| Compound | Space group | Functional | Remark | Net moment [μB/atom] |
|---|---|---|---|---|
| Sr₂TiCoO₆ | No. 123 | DFT-PBEsol | doubtful: the k-mesh, or the interpolation on it, may be too coarse | 0.16 |